First-principles data

| crystal | case | functional | Si-Si distance at the transition state (a bond that the reaction forms) [Å] | H-Si distance at the transition state (a bond that the reaction forms) [Å] | Si-H distance at the transition state (a bond that the reaction breaks) [Å] | lower bound on the transition state's imaginary frequency [cm-1] |
|---|---|---|---|---|---|---|
| otherwise H-covered 3C-SiC(001)-2×1 | reaction SiH4(g) → SiH3* + H* (dissociative adsorption) at the two atoms of one dimer (bare Si and bare Si), 1.52 nm² cell | r2SCAN+rVV10 | 3.07 | 1.59 | 1.80 | 260 |